Simulation summary

Calculations on the recoil ejection of OH from the surface of initially bare amorphous HfO2, then modified (added HBr: 0.8 per nm²) (kick along the outward normal to the group OH as a whole, which has 2 O-Hf bonds to the surface and whose O lies 1.17 Å below the highest atom, 1.19 nm² cell at 0 K, one trajectory after a recoil of 8.44 eV) with r2SCAN molecular dynamics (remark: a learned potential made the glass) yield a F$_{restoring}$ on OH at t = 5.62 fs of 3.15 eV/Å, a F$_{restoring}$ on OH at t = 11.84 fs of 3.51 eV/Å, a F$_{restoring}$ on OH at t = 17.74 fs of 3.01 eV/Å, a F$_{restoring}$ on OH at t = 25.74 fs of 2.22 eV/Å, a F$_{restoring}$ on OH at t = 36.02 fs of 1.72 eV/Å and a F$_{restoring}$ on OH at t = 47.8 fs of 0.82 eV/Å.